Computed values

gas-phase dissociative electron attachment e⁻ + NMe3 → CH2NMe2⁻ + H, parent molecule: trimethylamine / CCSD(T)//ωB97X-D3(BJ) (remark: not checked against measurements) / thermochemical threshold at 0 K: 4.13 eV
dissociative electron attachment to gas-phase MoFCl4 yielding Cl⁻ and MoFCl3 / B2GP-PLYP-D3(BJ)//ωB97X-D3(BJ) (remark: not checked against measurements) / thermochemical threshold at 0 K: -1.30 eV
gas-phase dissociative electron attachment e⁻ + Ta(NtBu)F3 → Ta(NtBu)F2 + F⁻ / B2GP-PLYP-D3(BJ)//ωB97X-D3(BJ) (remark: not checked against measurements) / thermochemical threshold at 0 K: 3.15 eV
gas-phase dissociative attachment (e + YO(OH) → OH + YO⁻) / B2GP-PLYP-D3(BJ)//ωB97X-D3(BJ) (remark: not checked against measurements) / thermochemical threshold at 0 K: 3.30 eV
appearance of O⁺ from gaseous O3 under electron impact (co-products: O2 + 2 e⁻), parent molecule: ozone / ωB97M-V//ωB97X-D3(BJ) (remark: the double hybrid and the other functionals disagree; spin-contaminated) / thermochemical threshold at 0 K: 14.48 eV
the gas-phase dissociative ionization e⁻ + HfCpMe2 → HfMe2⁺ + Cp + 2 e⁻ / B2GP-PLYP-D3(BJ)//ωB97X-D3(BJ) (remark: not checked against measurements) / thermochemical threshold at 0 K: 10.91 eV
Cl⁻ + FeCl(CO)2⁺ ion-pair channel of gas-phase FeCl2(CO)2 under electron impact / ωB97M-V//ωB97X-D3(BJ) (remark: not checked against measurements) / thermochemical threshold at 0 K: 7.59 eV
gas-phase DI channel e⁻ + InH2(OH) → 2e⁻ + InH(OH)⁺ + H / r2SCAN-D4//ωB97X-D3(BJ) (remark: not checked against measurements) / thermochemical threshold at 0 K: 10.02 eV
the gas-phase dissociative electron attachment e⁻ + Mg(thd)2 → Mg(thd) + thd⁻, thd: 2,2,6,6-tetramethyl-3,5-heptanedionato / B2GP-PLYP-D3(BJ)//ωB97X-D3(BJ) (remark: not checked against measurements) / thermochemical threshold at 0 K: 2.76 eV
gas-phase dissociative electron attachment e⁻ + Ga(EtCp) → Ga⁻ + EtCp / r2SCAN-D4//ωB97X-D3(BJ) (remark: not checked against measurements; an atom's spin-orbit lowering may be too small) / thermochemical threshold at 0 K: 3.06 eV
the gas-phase dissociative ionization e⁻ + SiF4(NHMe2) → SiF3(NHMe2) + F⁺ + 2 e⁻ / r2SCAN-D4//ωB97X-D3(BJ) (remark: not checked against measurements) / thermochemical threshold at 0 K: 24.16 eV
gas-phase ion-pair formation e⁻ + RuCpCl → RuCp⁺ + Cl⁻ + e⁻ / r2SCAN-D4//ωB97X-D3(BJ) (remark: not checked against measurements) / thermochemical threshold at 0 K: 7.25 eV
the gas-phase dissociative electron attachment e⁻ + Ga(NEt2) → Ga⁻ + NEt2 / PBE0-D3(BJ)//ωB97X-D3(BJ) (remark: not checked against measurements; an atom's spin-orbit lowering may be too small) / thermochemical threshold at 0 K: 2.65 eV
gas-phase dissociative electron attachment e⁻ + TiCpF3 → TiF3 + Cp⁻ / r2SCAN-D4//ωB97X-D3(BJ) (remark: not checked against measurements) / thermochemical threshold at 0 K: 1.58 eV
gas-phase dissociative ionization e⁻ + PMe2(SMe) → PMe(SMe)⁺ + CH3 + 2 e⁻ / ωB97M-V//ωB97X-D3(BJ) (remark: not checked against measurements) / thermochemical threshold at 0 K: 9.95 eV
gas-phase DI channel e⁻ + SbOF2 → 2e⁻ + SbF2⁺ + O / PBE0-D3(BJ)//ωB97X-D3(BJ) (remark: not checked against measurements) / thermochemical threshold at 0 K: 11.85 eV
gas-phase dissociative electron attachment e⁻ + Se(OMe) → Se⁻ + OCH3 / CCSD(T)//ωB97X-D3(BJ) (remark: not checked against measurements) / thermochemical threshold at 0 K: 0.42 eV
gas-phase ion-pair formation e⁻ + SiMe3(acac) → SiMe2(acac)⁺ + CH3⁻ + e⁻, acac: acetylacetonato / PBE0-D3(BJ)//ωB97X-D3(BJ) (remark: not checked against measurements) / thermochemical threshold at 0 K: 7.27 eV
the gas-phase dissociative electron attachment e⁻ + AcOtBu → tBu⁻ + OAc, parent molecule: tert-butyl acetate / ωB97M-V//ωB97X-D3(BJ) (remark: not checked against measurements) / thermochemical threshold at 0 K: 3.93 eV
the gas-phase dissociative electron attachment e⁻ + PO2F → POF + O⁻ / B2GP-PLYP-D3(BJ)//ωB97X-D3(BJ) (remark: not checked against measurements) / thermochemical threshold at 0 K: 3.26 eV
gas-phase dissociative electron attachment e⁻ + pyrrole → C4H4N⁻ (SMILES C1=C[N]C=C1) + H / CCSD(T)//ωB97X-D3(BJ) (remark: not checked against measurements) / thermochemical threshold at 0 K: 1.88 eV
gas-phase dissociative ionization e⁻ + Al(acac)2 → Al(acac)⁺ + acac + 2 e⁻, acac: acetylacetonato / B2GP-PLYP-D3(BJ)//ωB97X-D3(BJ) (remark: not checked against measurements) / thermochemical threshold at 0 K: 11.49 eV
gas-phase dissociative electron attachment e⁻ + YCp2 → YCp⁻ + Cp / ωB97M-V//ωB97X-D3(BJ) (remark: not checked against measurements) / thermochemical threshold at 0 K: 3.78 eV
the gas-phase dissociative ionization e⁻ + HfEt → Hf + C2H5⁺ + 2 e⁻ / CCSD(T)//ωB97X-D3(BJ) (remark: not checked against measurements; an atom's spin-orbit lowering may be too small) / thermochemical threshold at 0 K: 10.83 eV
gas-phase ion-pair process e⁻ + ZrCl3(OCH2CF3) → ZrCl3⁺ + OCH2CF3⁻ + e⁻ / ωB97M-V//ωB97X-D3(BJ) (remark: not checked against measurements) / thermochemical threshold at 0 K: 10.39 eV
the gas-phase dissociative electron attachment e⁻ + ZrF2(OH)2 → ZrF2(OH)⁻ + OH / r2SCAN-D4//ωB97X-D3(BJ) (remark: not checked against measurements) / thermochemical threshold at 0 K: 4.76 eV
electron-attachment-induced fragmentation of vapor-phase SnF2Br2 into SnF2Br⁻ and neutral Br / PBE0-D3(BJ)//ωB97X-D3(BJ) (remark: not checked against measurements) / thermochemical threshold at 0 K: -1.00 eV
dissociative electron ionisation of isolated Sb(SH)3 (products: Sb(SH)2, SH⁺, 2 e⁻) / ωB97M-V//ωB97X-D3(BJ) (remark: not checked against measurements) / thermochemical threshold at 0 K: 12.90 eV
dissociative (e,2e) reaction of gas-phase NH leading to H⁺ and atomic N / CCSD(T)//ωB97X-D3(BJ) (remark: not checked against measurements) / thermochemical threshold at 0 K: 16.93 eV
the gas-phase dissociative ionization e⁻ + Mo(CO)(PMe3) → Mo(CO)⁺ + PMe3 + 2 e⁻ / PBE0-D3(BJ)//ωB97X-D3(BJ) (remark: not checked against measurements) / thermochemical threshold at 0 K: 8.14 eV
gas-phase dissociative electron attachment e⁻ + InMeCl2 → InMeCl + Cl⁻ / B2GP-PLYP-D3(BJ)//ωB97X-D3(BJ) (remark: not checked against measurements) / thermochemical threshold at 0 K: 0.37 eV
gas-phase ion-pair process e⁻ + C2H5Cl → CH2Cl⁺ + CH3⁻ + e⁻, parent molecule: chloroethane / B2GP-PLYP-D3(BJ)//ωB97X-D3(BJ) (remark: not checked against measurements) / thermochemical threshold at 0 K: 12.45 eV